Computed values

Within r²SCAN, orthorhombic LaPt2P in Cmmm is found to have a theoretical band gap of 0.00 eV.